Computed values

otherwise clean Si(001)-2×1, with its top layer of Ge, reaction SnH2* → SnH* + H* (decomposition of an adsorbed fragment; the group's H moves to a surface Ge atom that is two bonds from its site) bridging the two atoms of one dimer (Ge and Ge), 2.36 nm² cell by r²SCAN+rVV10 (remark: not checked against measurements) → ΔE_rxn (product minus reactant energy) -0.49 eV